Computed values

1. Cs<sub>3</sub>ReO<sub>5</sub> (space group Cmcm, orthorhombic): r2SCAN net spin moment 0.00 μB per atom
2. KHSeO<sub>4</sub> (space group P2<sub>1</sub>/c, monoclinic): r2SCAN+rVV10 net spin moment 0.00 μB per atom